Zn2CrAl3O8 [R-3m, #166], neutral Al antisite on the Zn site, supercell size: 28 atoms, reference: pure elements | HSE06 (remark: doubtful: it includes the strain energy of another functional's geometry) | formation energy -0.54 eV